First-principles data

When Ge2Ru in C2/m, #12 (uniaxial strain ε = -0.5% along [100]) is calculated with BLYP, the calculated electronic band gap is 0.00 eV.